DFT results

Within r2SCAN on r2SCAN+rVV10 geometries, the reaction Si-CH3 + CH3OH → Si-OCH3 + CH4 of one molecule with one Si-CH3 bond in Si₂₇C₁₈O₄₅H₅₄ supercell representing low-k OSG (SiCOH) with 2 terminal methyls per 3 Si (for one 1.83 Å Si–C bond selected for low transition-state energy, attacked Si coordinated by 3 O and 1 C, leaving C by 3 H and 1 Si, at 111°, 111° and 111° to the breaking bond) (remark: not checked against measurements; the glass is a bond-switching model) is found to have a pre-reactive complex energy relative to the separated reactants (free molecule and empty glass) of -0.25 eV.
The reaction Hf-O + CH3OH → Hf-OCH3 + H-O of one molecule with one Hf-O bond in amorphous HfO2 (at one 2.17 Å bond picked as typical, with the attacked Hf bonded to 7 O, and the leaving O to 4 Hf at angles of 101°, 106° and 130° to the bond) was studied in r2SCAN on r2SCAN+rVV10 geometries (remark: not checked against measurements; a learned potential made the glass; other bonds change too; the search is unsure in glasses with a metal), where its pre-reactive complex energy relative to the separated reactants (free molecule and empty glass) equals 2.82 eV.
Within PBE0-D3(BJ) on r2SCAN+rVV10 geometries, the reaction Si-H + H2O → Si-OH + H2 of one molecule with one Si-H bond in amorphous Si₄₄N₆₂H₂₆ (a model of SiN:H at 20 at.% H concentration) (scissile bond 1.49 Å, one site picked for a low-lying TS, Si reaction center bound to 1 H and 3 N, departing H bound to 1 Si) (remark: not checked against measurements; the glass is a bond-switching model) is found to have a pre-reactive complex energy relative to the separated reactants (free molecule and empty glass) of 0.14 eV.
The reaction Mg-O + H2O → Mg-OH + H-O of one molecule with one Mg-O bond in amorphous CaMgSi2O6 (at one 2.01 Å bond picked as typical, with the attacked Mg bonded to 6 O, and the leaving O to 1 Si, 2 Mg and 1 Ca at angles of 100°, 110° and 126° to the bond) was studied in r2SCAN on r2SCAN+rVV10 geometries (remark: not checked against measurements; a learned potential made the glass; other bonds change too; the search is unsure in glasses with a metal), where its pre-reactive complex energy relative to the separated reactants (free molecule and empty glass) equals 0.22 eV.
Within r2SCAN on r2SCAN+rVV10 geometries, the reaction B-O + NH3 → B-NH2 + H-O of one molecule with one B-O bond in Si₂₈B₆P₄O₇₅ model of BPSG with three B and two P for every 14 Si (at one 1.38 Å bond chosen for a low-energy saddle point, where the B under attack has 3 O neighbours and the leaving O has 1 B and 1 P, its other bond lying at 140° to this one) (remark: not checked against measurements; the glass is a bond-switching model) is found to have a pre-reactive complex energy relative to the separated reactants (free molecule and empty glass) of -0.69 eV.
The reaction Si-H + HBr → Si-Br + H2 of one molecule with one Si-H bond in Si₃₆N₂₂C₂₈H₅₄ model of a-SiCN:H at 39 at% H (local environment of one 1.49 Å bond selected for low product-state energy: target Si linked to 1 H and 3 N, outgoing H to 1 Si) was studied in r2SCAN on r2SCAN+rVV10 geometries (remark: not checked against measurements; the glass is a bond-switching model), where its pre-reactive complex energy relative to the separated reactants (free molecule and empty glass) equals 0.54 eV.
Within rev-vdW-DF2 on r2SCAN+rVV10 geometries, the reaction Si-N + NH3 → Si-NH2 + H-N of one molecule with one Si-N bond in amorphous SiBCN with 8% H (modelled as Si28B24N54C8H10) (at one 1.67 Å bond picked as typical, with the attacked Si bonded to 3 N and 1 C, and the leaving N to 3 Si at angles of 124° and 140° to the bond) (remark: not checked against measurements; the glass is a bond-switching model; this glass's gap and easiest reactions may be those of defects) is found to have a pre-reactive complex energy relative to the separated reactants (free molecule and empty glass) of 2.73 eV.
Within r2SCAN+rVV10, the reaction Si-O + NH3 → Si-NH2 + H-O of one molecule with one Si-O bond in amorphous SiO_x (x = 1.75) in a supercell of composition Si₄₀O₇₀ (one site picked for a low-lying product, d(Si–O) = 1.63 Å, ∠Si–O–Si = 139°, attacked Si bound to 4 O, leaving O to 2 Si) (remark: not checked against measurements; the glass is a bond-switching model) is found to have a pre-reactive complex energy relative to the separated reactants (free molecule and empty glass) of -0.42 eV.